crystal  symmetry  case  functional  result
hexagonal VSe (vanadium monoselenide)  P6_3mc  -  PBEsol  density of states N(E) averaged over approximately E_F ± 0.2 eV 0.669 states/eV per atom; avg. Fermi velocity v_F 2.752 10⁵ m/s; spin polarisation of the electronic states near the Fermi level 88.54 %; largest local spin magnetic moment μ_spin 2.454 Bohr magnetons; total energy with respect to the NaCl-type structure 126.1 meV per atom
tetragonal TaNbGa6  P4/mmm  +3% (001) biaxial strain  MS2  density of states N(E) averaged over approximately E_F ± 0.2 eV 0.180 states/eV per atom
L12 Ni3Pt  Pm-3m  -  LDA  density of states N(E) averaged over approximately E_F ± 0.2 eV 1.793 states/eV per atom; spin polarisation of the electronic states near the Fermi level -53.11 %; largest local spin magnetic moment μ_spin 0.566 Bohr magnetons
hexagonal NbMo3N4  P-6m2  -  PBEsol  density of states N(E) averaged over approximately E_F ± 0.2 eV 0.338 states/eV per atom; arithmetic mean of the Voigt and Reuss shear moduli 235.4 GPa; Young's modulus (Voigt–Reuss–Hill average) 582.4 GPa; single-crystal elastic constant C11 630.2 GPa; single-crystal elastic constant C12 202.4 GPa; single-crystal elastic constant C13 223.0 GPa
hexagonal IrRhPt6  P-6m2  -3.6% (0001) biaxial strain  r²SCAN+D3(BJ)+SOC  density of states N(E) averaged over approximately E_F ± 0.2 eV 1.282 states/eV per atom
hexagonal W3Co3Ge2Si  P-62m  -  PBEsol  density of states N(E) averaged over approximately E_F ± 0.2 eV 1.123 states/eV per atom; spin polarisation of the electronic states near the Fermi level -19.65 %; largest local spin magnetic moment μ_spin 0.520 Bohr magnetons
C15 HfW2  Fd-3m  -  PBEsol  density of states N(E) averaged over approximately E_F ± 0.2 eV 0.443 states/eV per atom
Ta2AlN3  P-6m2  at 4 GPa  LDA  density of states N(E) averaged over approximately E_F ± 0.2 eV 0.034 states/eV per atom